{"compound": "ordered Hg0.6Zn0.4Se", "space_group": "Cm", "method": "r2SCAN", "calculated gap between the highest occupied and lowest unoccupied levels [eV]": 0.126}
{"compound": "Cd4HgS2Se3 (11-20)", "space_group": "R3m", "system": "8.5 Å thin film", "method": "HSE06", "calculated minimum direct band gap [eV]": 2.109}
{"compound": "L12 VPd3 (111)", "system": "6.6 Å thin film", "method": "HSE06", "net spin moment [μB/atom]": 0.6}
{"compound": "ScCo2Ga3", "space_group": "Cmcm", "method": "vdW-DF-cx", "D(E) averaged from about 0.4 eV below to about 0.4 eV above E_F [states/eV per atom]": 0.586}
{"compound": "Fe2Pd6Cu (100)", "space_group": "Fmmm", "system": "5.8 Å thin film", "method": "PET-OMat-S (machine-learned potential)", "E_surf [J/m2]": 1.6}
{"compound": "Y2Pd2Cu3 (100)", "space_group": "C2/m", "system": "4.4 Å thin film", "method": "LDA", "remark": "doubtful: it includes the strain energy of another functional's geometry", "E_surf [J/m2]": 1.6}
{"compound": "CsZnBr3", "space_group": "C2/m", "method": "HSE06", "shortest interatomic distance [Å]": 2.376}
{"compound": "Sr2AgSn5", "space_group": "I4mm", "system": "neutral Sn vacancy (VSn) (8-fold site), calculated in a cell of 32 atoms", "method": "r2SCAN", "D(E) averaged from about 0.4 eV below to about 0.4 eV above E_F [states/eV per atom]": 0.393}
{"compound": "Ba2ScO4", "space_group": "I4/mmm", "method": "PBEsol", "c33 [GPa]": 172.2, "c44 [GPa]": 40.49, "ν_VRH": 0.290, "longitudinal wave speed c_L in a polycrystal [km s⁻¹]": 5.425, "transverse elastic wave velocity in the polycrystal [km s⁻¹]": 2.949, "Debye temperature Θ_D from the average sound velocity [K]": 388.1}
{"compound": "ordered Sn0.1875Ge0.8125", "space_group": "Cm", "method": "SG4", "D(E) averaged from about 0.4 eV below to about 0.4 eV above E_F [states/eV per atom]": 0.129}
{"compound": "RuRhNi3", "space_group": "Cm", "method": "r2SCAN+rVV10", "D(E) averaged from about 0.4 eV below to about 0.4 eV above E_F [states/eV per atom]": 1.395}
{"compound": "K5AuI4", "space_group": "I4/mmm", "system": "(001) surface, 17.3 Å film", "method": "LDA", "ionization potential [eV]": 5.3}
{"compound": "TlCuF3 (100)", "space_group": "I4/mcm", "system": "5.9 Å thin film", "method": "SevenNet-l3i5 (machine-learned potential)", "E_surf [J/m2]": 0.2}
{"compound": "La3YPt8", "space_group": "Cm", "system": "Ag incorporated on the Pt sublattice (AgPt) (site 1 of 4), 1/24 substitution", "method": "PET-OMat-S (machine-learned potential)", "energy of substitution [eV]": 1.5}
{"compound": "Mg2CdZn2O5", "space_group": "Imm2", "method": "GW (G₀W₀@r2SCAN)", "calculated largest spacing between adjacent energy levels near the Fermi level [eV]": 2.278, "calculated gap between the highest occupied and lowest unoccupied levels [eV]": 2.278}
{"compound": "Y2CdMgAs2O2", "space_group": "P-4m2", "method": "r2SCAN+D3(BJ)-ATM", "conduction-band effective mass [m_0]": 1.25}
{"compound": "Sr4RhPt", "space_group": "C2/c", "method": "SevenNet-l3i5 (machine-learned potential)", "bulk modulus B_0 [GPa]": 27}
{"compound": "RuPtNi3Al5", "space_group": "P4mm", "system": "Zn incorporated on the Al sublattice (ZnAl) (site 2 of 5), 1/20 substitution", "method": "r2SCAN", "D(E) averaged from about 0.4 eV below to about 0.4 eV above E_F [states/eV per atom]": 0.404}
{"compound": "In2Al2N3P", "space_group": "P3m1", "method": "SevenNet-l3i5 (machine-learned potential)", "heat of formation [eV per atom]": -0.5}
{"compound": "Ga3NPAs", "space_group": "Imm2", "method": "HSE06", "a-axis lattice constant [Å]": 3.700, "length of lattice vector b [Å]": 3.700, "lattice parameter c [Å]": 15.49, "theoretical density [g/cc]": 5.155, "average nearest-neighbour interatomic distance [Å]": 2.213, "shortest interatomic distance [Å]": 2.086}
{"compound": "Au2AgAl", "space_group": "P4/mmm", "method": "LDA (VWN)", "remark": "doubtful", "average Fermi velocity [10⁵ m/s]": 9.715}
{"compound": "GeO (germanous oxide)", "space_group": "Pca21", "system": "2D sheet, 1-layer", "method": "LDA", "ionization potential [eV]": 5.8}
{"compound": "tetragonal PbTiO3", "space_group": "P4mm", "system": "Pt substituting for Pb, 1 in 6", "method": "PBEsol", "calculated largest spacing between adjacent energy levels near the Fermi level [eV]": 1.997, "calculated gap between the highest occupied and lowest unoccupied levels [eV]": 1.997}
{"compound": "CsZnAs", "space_group": "P-6m2", "system": "(11-20) surface, 6.3 Å film", "method": "PBEsol+D3", "ionization potential [eV]": 3.2}